DFT results

We ran r²SCAN on filled skutterudite GdFe4P12 and found that its bulk elastic modulus is 164 GPa. We ran r²SCAN on CaCu2Al5 (space group Immm) and found that its bulk elastic modulus is 87 GPa.